First-principles data

- Zn3TeS2 (Cc), (33-1) facet, Zn2TeS2-terminated, with Zn beneath, from the bulk band edges: r²SCAN VBM depth below vacuum 5.77 eV
- polar orthorhombic HfO2 (Pca21), Ti_Hf-H_i: HSE metastable (−4/−5) transition level above the valence band 5.93 eV, metastable (−4/−5) transition level below the conduction band 0.16 eV
- cubic CsGeBr3 (Pm-3m), Ge vacancy, in equilibrium with the phases into which the crystal would decompose: r2SCAN+rVV10 with HSE06 band edges (remark: By its imaginary polar vibration the perfect crystal would distort at 0 K, and these numbers are for the undistorted form; Its formation energy is below zero at every Fermi level, so either the crystal takes up this defect in bulk, or a competing phase that would limit it isn't listed) ΔEf(q = 0) with the Fermi energy at the VBM -0.78 eV, ΔEf(q = -1) with the Fermi energy at the VBM -0.78 eV, ΔEf(q = -2) with the Fermi energy at the VBM -0.78 eV
- LaTixSc1−xO3 (x = 0.875) (Pnma), random mixed crystal: r2SCAN+U average first-neighbour Ti–O interatomic distance 2.05 Å, average first-neighbour Sc–O interatomic distance 2.09 Å
- BaSeS (Cmcm): r2SCAN+rVV10 1L electron affinity 3.25 eV, layer thickness between outermost atomic planes 6.93 Å, layer-to-layer distance in the crystal 9.51 Å, shortest interatomic distance between layers 3.37 Å
- Li2ThCl8 (C2/m): r2SCAN+rVV10 1L electron affinity 5.35 eV, layer thickness between outermost atomic planes 3.52 Å, layer-to-layer distance in the crystal 5.00 Å, shortest interatomic distance between layers 3.57 Å
- CuMg6ZnO8 (P4/mmm), (101) facet, terminated by a half-occupied layer of Mg2O2, with CuMgO2 beneath and, on the other side, terminated by a half-occupied layer of Mg2O2, with MgZnO2 beneath: r²SCAN mean specific surface energy 1.71 J/m2, half the trace of the mean surface stress tensor (tensile positive) 2.4 N/m
- InSbS (Cm), (010) facet, InSbS-terminated, with InSbS beneath, from the bulk band edges: r2SCAN+rVV10 EA 4.13 eV
- alpha-cristobalite GeO2 (P41212), interstitial O: r2SCAN with HSE06 band edges zero-phonon energy for hole capture at a centre of charge -1 3.58 eV, lattice reorganization energy λ (h⁺ capture, initial q = -1) 2.71 eV
- Cu2InAlS4 (I-42m), V_Cu: HSE (0/−1) acceptor level above the valence band 0.14 eV, (0/−1) acceptor level below the conduction band 1.62 eV
- Fr2KI3 (P-3m1), K migration by the vacancy mechanism, charge: 1, path: the easiest: r2SCAN+rVV10 on a learned potential's paths migration energy 0.69 eV
- LaPd5Si2 (Immm), (103) surface, ending in Si over 2 Pd: r²SCAN electron work function 4.19 eV
- zinc-blende GaAs (F-43m), Se on As's site next to a vacancy of As: r²SCAN (remark: the host may rearrange around Se_As–v_As(0); Se_As–v_As can rearrange into a lower defect) (+2/0) transition level above the valence band 0.26 eV
- Nb3Te4 (P63/m), (11-20) facet, Te-terminated, with Nb (out of NbTe2), NbTe (out of NbTe2) and Te beneath and, on the other side, Nb-terminated, with Te (out of NbTe2), 2 Te (out of NbTe2), Nb and Nb beneath: r2SCAN+rVV10 mean specific surface energy 0.80 J/m2, half the trace of the mean surface stress tensor (tensile positive) 0.7 N/m
- CsNO2 (P3121), F_O, chemical potentials set by the host's decomposition products: r2SCAN with HSE06 band edges (remark: further charges may be stable) ΔEf(q = +1) with the Fermi energy at the VBM 1.75 eV, ΔEf(q = 0) with the Fermi energy at the VBM 2.68 eV
- Mg2GaPN4 (Pmn21), C_N, crystallographic site 4b, atomic coordinates (0.22, 0.81, 0.09): r2SCAN with HSE06 band edges luminescence band width at room temperature for capture of an electron by the defect with charge 0 0.60 eV